B3PW91 run on Cu2Sb2O2SSe (space group P4mm, tetragonal) finished: calculated band gap = 1.2 eV
r2SCAN meta-GGA run on ordered MnSi0.25Ge0.75 (space group R3, rhombohedral) finished: net magnetic moment = 1.1 μB per atom
r2SCAN+D3(BJ) run on HfPt3Se5Te3 (space group P3m1, trigonal), neutral V_{Te} (site 2 of 3), 36-atom cell finished: mean outward shift of the defect site's first shell of neighbours = 0.253 Å, largest shift of a host atom = 0.281 Å
HISS run on L12 PdCu3(311) surface (space group Pm-3m, cubic), 6.6 Å film (remark: doubtful: it includes the strain energy of another functional's geometry) finished: surface energy = 1.6 J/m²
optB86b-vdW+SOC run on Ag2MoBr6 (space group R-3), sheet, 1 layer finished: net magnetic moment = 0.2 μB per atom
SCAN+rVV10 run on Pd9SnPb2 (space group P-3m1, trigonal) finished: formation energy = -0.4 eV per atom
r2SCAN meta-GGA run on La2Zn5Sn (space group P21/m), neutral La interstitial, 32-atom cell, from the pure elements finished: formation energy = 0.7 eV
r2SCAN meta-GGA run on BaSr5N3H3 (space group P31m) finished: mean electron effective mass = 0.67 electron masses
evGW0@r2SCAN run on AgHS (space group Aem2, orthorhombic), ultrathin sheet, 1 layer finished: calculated band gap = 4.0 eV
r2SCAN meta-GGA run on AgCu3Al6 (space group P3m1), Pb substituting for Al (site 2 of 6), 1 in 18 finished: density of states within about 0.4 eV of the Fermi level = 0.276 states/eV per atom
HSE06 hybrid DFT run on Si2CSn(100) surface (space group Fmm2, orthorhombic), 12.8 Å film finished: ionization potential = 5.1 eV
MS-PBEl run on Cu7Al (space group Fm-3m, cubic) finished: density of states within about 0.4 eV of the Fermi level = 0.293 states/eV per atom
BEEF-vdW run on CuNiO2, (100) film, about 7 Å thick (on the ordered crystal's own axes) finished: net magnetic moment = 0.3 μB per atom
HSE06 hybrid DFT run on Ti5Al11 (space group Pmm2, orthorhombic), Zn_{Al} (site 2 of 11), 9.09% Zn finished: density of states within about 0.4 eV of the Fermi level = 0.479 states/eV per atom
r2SCAN meta-GGA run on Sc2SbTe (space group P4/mmm, tetragonal) finished: density of states within about 0.2 eV of the Fermi level = 0.498 states/eV per atom, mean Fermi velocity = 5.356 10⁵ m/s
GGA-PBEsol run on YFeF6 (space group Fm-3m, cubic) finished: Poisson's ratio (Hill average) = 0.322, longitudinal speed of sound in a polycrystal = 6.667 km/s, transverse speed of sound in a polycrystal = 3.418 km/s, elastic Debye temperature = 441.7 K
r2SCAN meta-GGA run on Ti6Ga2P (space group P-62m), Hf substituting for Ti (12-fold site), 1 in 18 finished: density of states within about 0.4 eV of the Fermi level = 0.856 states/eV per atom
DFT-LDA run on ordered Cd0.6Zn0.4S0.4Te0.6 (space group Cm, monoclinic), neutral H_{i}, 30-atom cell, from the pure elements (remark: doubtful: it includes the strain energy of another functional's geometry) finished: formation energy = 0.6 eV
HSE06 hybrid DFT run on RhCoNiAl3 (space group P3m1), (11-20) surface, 6.1 Å film finished: calculated band gap = 0.0 eV
r2SCAN meta-GGA run on Ba4AgIn (space group P4/mmm), Pb substituting for Ag, 1 in 4 finished: lattice constant a = 4.250 Å, lattice constant c = 15.72 Å, mean distance from the doped site to its 8 nearest neighbours = 3.578 Å, change in volume per atom = 1.910 %
GGA-PBEsol run on CrMnIrSi(110) surface (space group F-43m, cubic), 6.2 Å film (remark: doubtful) finished: surface energy = 2.7 J/m²
HSE06 hybrid DFT run on CoAg (space group P-3m1), (10-10) surface, 4.7 Å film finished: work function = 4.4 eV
HISS run on NiCu4(101) surface (space group I4/mmm, tetragonal), 7.4 Å film finished: calculated band gap = 0.0 eV [experiment: bulk Cu0.8Ni0.2 (alloy): band gap 0 eV (metallic, no gap)]
DFT-LDA run on Ga6SbAs5(10-10) surface (space group P31m, trigonal), 18.2 Å film finished: calculated smallest direct gap = 0.571 eV
PBEsol+D3 run on SiGeO4 (space group Cmmm), (010) surface, 12.3 Å film finished: electron affinity = 5.5 eV
GGA-PBEsol run on Ta3Nb2Mo2P7 (space group P3m1), Hf substituting for Nb (site 2 of 2), 1 in 6 finished: density of states within about 0.4 eV of the Fermi level = 0.335 states/eV per atom
DFT-LDA run on Sc5GeTe5 (space group C2/m), (100) surface, 6.0 Å film (remark: doubtful: it includes the strain energy of another functional's geometry) finished: surface energy = 1.2 J/m²
HSE06 hybrid DFT run on CuSn2GaO4 (space group C2/m), (100) surface, 5.6 Å film finished: surface energy = 0.2 J/m²
MACE-MPA-0 (machine-learned potential) run on Cd5HgSe6 (space group P31m), Au substituting for Cd (site 2 of 2), 1 in 15 finished: substitution energy = 1.5 eV
r2SCAN meta-GGA run on K2HfTaO6 (space group Fm-3m, cubic), Cs_{K}, 1 in 8 finished: lattice constant a = 8.169 Å, mean distance from the doped site to its 12 nearest neighbours = 2.948 Å, change in volume per atom = 1.051 %
r2SCAN meta-GGA run on Ca3Ni4Si4N3 (space group I4/mmm, tetragonal), Al_{Si} (site 1 of 2), 25% Al finished: density of states within about 0.4 eV of the Fermi level = 0.258 states/eV per atom
EAM (force field) run on Fe6CoNi5Pt2 (space group Amm2, orthorhombic) finished: shear modulus (Hill average) = 58.52 GPa, Young's modulus (Hill average) = 157.8 GPa, highest zone-centre vibration of the computed cell = 323.4 cm⁻¹, Poisson's ratio (Hill average) = 0.348, longitudinal speed of sound in a polycrystal = 4.748 km/s, transverse speed of sound in a polycrystal = 2.293 km/s